The 12 O atoms (those within 4 Å of the defect) at an O vacancy holding one H (charge +1; as H on metal; the missing O was bonded to 3 Ga; nearest metals Ga at 1.8 Å, Ga at 2.0 Å, Ga at 2.5 Å, Ga at 3.4 Å and In at 3.6 Å) in amorphous indium gallium zinc oxide with an atomic ratio of In:Ga:Zn = 1:4:1 was studied in r2SCAN (remark: not checked against measurements; a learned potential made the glass; without the cell's charged background, about 0.2 eV higher per unit of positive charge), where its mean O 1s ΔBE (initial state, same atoms, defective minus defect-free) equals 0.19 eV.